Calculations on Y2Co4AlGe3 (P-4m2) with r2SCAN yield a N(EF) of 0.71 per eV per atom.
Calculations on NbPd6Sn (P4/mmm) with r2SCAN yield a N(EF) of 0.51 per eV per atom.
With r2SCAN, we obtain for FeCoIrAl (F-43m) a N(EF) of 0.15 per eV per atom.
With r2SCAN, we obtain for Ba2IrAuZn6 (Fm-3m) a N(EF) of 0.33 per eV per atom.
With r2SCAN, we obtain for TaV2Ga (P4/mmm) a N(EF) of 0.50 per eV per atom.
With r2SCAN, we obtain for La2AuC2 (C2/c) a N(EF) of 0.55 per eV per atom.
Calculations on Y6Pt5Au (Cmmm) with r2SCAN yield a N(EF) of 0.54 per eV per atom.
Calculations on Cu4Zn3Al2 (P-3m1) with r2SCAN yield a N(EF) of 0.15 per eV per atom.